formula & symmetry & method & calculated energy gap [eV] \\
\hline
Sc$_4$AsSe$_3$ & #65 & r2SCAN & 0.0 \\
Cs2Pb2TeS2 & C2/m & HSE06 & 1.5 \\